Computed values

Zn$_4$Ag$_5$Ta [No. 123] by r2SCAN+rVV10 -> cell volume per atom 15.6 Å^3/atom
monoclinic Na2ScAsSe2S2 [P2/m] by DFT (PBEsol) -> conduction-band effective mass 0.26 m0
Sr$_2$Ba$_2$SiGeS$_8$ [No. 6] by HSE06 hybrid DFT -> calculated E$_g$ (direct) 3.872 eV
PdZrGe [No. 186] by r2SCAN meta-GGA -> mass density 8.427 g/cc, mean nearest-neighbor separation 2.625 Å, length of lattice vector a 4.288 Å, c-axis lattice parameter 6.690 Å, minimum distance from Pd to any other atom 2.564 Å